DFT results

We ran PET-OMat-S (machine-learned potential) on trigonal Mg-Y-In compound Mg2Y3In (space group P-3m1) and found that its arithmetic mean of the Voigt and Reuss shear moduli is 28.06 GPa, its Young's modulus E in the Hill approximation is 70.18 GPa, its elastic stiffness constant C11 is 95.73 GPa, its elastic stiffness constant C12 is 27.57 GPa, its elastic stiffness constant C13 is 17.56 GPa and its elastic stiffness constant C33 is 105.1 GPa.

We ran MACE-MPA-0 (machine-learned potential) on tetragonal magnesium hafnium nitride (MgHf4N5) (space group I4/m) and found that its arithmetic mean of the Voigt and Reuss shear moduli is 135.7 GPa, its Young's modulus E in the Hill approximation is 342.3 GPa, its elastic stiffness constant C11 is 421.9 GPa, its elastic stiffness constant C12 is 146.1 GPa, its elastic stiffness constant C13 is 142.8 GPa and its elastic stiffness constant C33 is 442.3 GPa.

We ran SevenNet-0 (machine-learned potential) on BiOF (space group R-3m) (on the lattice of HoOF) and found that its arithmetic mean of the Voigt and Reuss shear moduli is 34.64 GPa, its Young's modulus E in the Hill approximation is 99.23 GPa, its elastic stiffness constant C11 is 291.9 GPa, its elastic stiffness constant C12 is 233.3 GPa, its elastic stiffness constant C13 is 213.9 GPa and its elastic stiffness constant C33 is 297.4 GPa.

We ran MACE-MPA-0 (machine-learned potential) on tetragonal Mg-Hf-Pb compound Mg2HfPb (space group P4/mmm) and found that its arithmetic mean of the Voigt and Reuss shear moduli is 34.33 GPa, its Young's modulus E in the Hill approximation is 87.08 GPa, its elastic stiffness constant C11 is 99.12 GPa, its elastic stiffness constant C12 is 60.15 GPa, its elastic stiffness constant C13 is 44.77 GPa and its elastic stiffness constant C33 is 76.86 GPa.

We ran MACE-MPA-0 (machine-learned potential) on rhombohedral ruthenium bismuth aluminum oxide (RuBi2AlO6) (space group R-3) and found that its arithmetic mean of the Voigt and Reuss shear moduli is 46.92 GPa, its Young's modulus E in the Hill approximation is 123.7 GPa, its VRH Poisson's ratio is 0.318, its longitudinal sound speed in the polycrystalline material is 4.461 km s⁻¹, its polycrystalline shear wave velocity is 2.304 km s⁻¹ and its Θ_D (elastic) is 334.9 K.

We ran PET-OMat-S (machine-learned potential) on Nb2TiMo (space group P4/mmm) (on the lattice of Nb2WMo) and found that its arithmetic mean of the Voigt and Reuss shear moduli is 24.36 GPa, its Young's modulus E in the Hill approximation is 69.73 GPa, its elastic stiffness constant C11 is 250.1 GPa, its elastic stiffness constant C12 is 130.9 GPa, its elastic stiffness constant C13 is 136.9 GPa and its elastic stiffness constant C33 is 214.8 GPa.

When La2TaN3O (space group Immm) is calculated with MACE-MPA-0 (machine-learned potential), the arithmetic mean of the Voigt and Reuss shear moduli is 83.49 GPa, the Young's modulus E in the Hill approximation is 216.3 GPa, the VRH Poisson's ratio is 0.295, the longitudinal sound speed in the polycrystalline material is 5.921 km s⁻¹, the polycrystalline shear wave velocity is 3.191 km s⁻¹ and the Θ_D (elastic) is 430.5 K.

When monoclinic strontium magnesium phosphide (Sr3Mg2P4) (space group C2/m) is calculated with MACE-MPA-0 (machine-learned potential), the arithmetic mean of the Voigt and Reuss shear moduli is 29.79 GPa, the Young's modulus E in the Hill approximation is 74.50 GPa, the VRH Poisson's ratio is 0.250, the longitudinal sound speed in the polycrystalline material is 5.233 km s⁻¹, the polycrystalline shear wave velocity is 3.020 km s⁻¹ and the Θ_D (elastic) is 343.3 K.

When Rb2CaZn2S4 (space group C2/m) is calculated with r2SCAN meta-GGA, the arithmetic mean of the Voigt and Reuss shear moduli is 20.38 GPa, the Young's modulus E in the Hill approximation is 50.78 GPa, the VRH Poisson's ratio is 0.246, the longitudinal sound speed in the polycrystalline material is 4.180 km s⁻¹ and the polycrystalline shear wave velocity is 2.426 km s⁻¹.

When orthorhombic aluminum niobium boride (Al2NbB4) (space group Immm) is calculated with PET-MAD-S 1.6 (machine-learned potential), the arithmetic mean of the Voigt and Reuss shear moduli is 151.9 GPa, the Young's modulus E in the Hill approximation is 364.4 GPa, the VRH Poisson's ratio is 0.199, the longitudinal sound speed in the polycrystalline material is 9.144 km s⁻¹, the polycrystalline shear wave velocity is 5.603 km s⁻¹ and the Θ_D (elastic) is 875.1 K.

We ran MACE-MPA-0 (machine-learned potential) on orthorhombic Rh-Co-Pt compound Rh6CoPt (space group Cmmm) and found that its arithmetic mean of the Voigt and Reuss shear moduli is 133.5 GPa, its Young's modulus E in the Hill approximation is 343.4 GPa, its VRH Poisson's ratio is 0.286, its longitudinal sound speed in the polycrystalline material is 5.885 km s⁻¹, its polycrystalline shear wave velocity is 3.222 km s⁻¹ and its Θ_D (elastic) is 443.1 K.

When Y2NiPdGa (space group Imm2) is calculated with PET-OMat-S (machine-learned potential), the arithmetic mean of the Voigt and Reuss shear moduli is 28.78 GPa, the Young's modulus E in the Hill approximation is 78.05 GPa, the VRH Poisson's ratio is 0.356, the longitudinal sound speed in the polycrystalline material is 4.312 km s⁻¹, the polycrystalline shear wave velocity is 2.039 km s⁻¹ and the Θ_D (elastic) is 252.5 K.